Simulation summary

According to HSE06, KLaRbTe4Y (P2/m) has a calculated band gap of 2.1 eV.
At the TM level, AlCMo (P4/nmm) shows a density of electronic states g(E) within roughly 0.2 eV on either side of the Fermi level of 0.483 states/eV per atom.
At the PBEsol level, B5N4P (I-4) shows a total (electronic + ionic) dielectric constant of 8.
At the HSE06 level, NaInTe2 (P-4m2) shows a formation energy per atom of -0.7 eV per atom.
At the r2SCAN+D3(BJ) level, PtS2SeSnTe (Cm) shows a V/N of 23 A^3/atom.
At the MS2 level, C2CdMgN4 (R-3m) (superlattice with 1/1 periodicity) shows a harmonic mean of the directional hole effective masses of 1.188 m₀.
According to HSE06, Mo3Nb (Fm-3m) (remark: without LO-TO splitting) has a highest optical phonon frequency at Γ of 260 cm⁻¹.
According to r2SCAN, In5Ti3 (Pmmm) has an a-axis lattice constant of 4.218 Å, a b-axis length of 4.352 Å, a c lattice constant of 8.681 Å, a volumetric mass density of 7.479 g/cm^3 and a mean nearest-neighbor separation of 2.963 Å.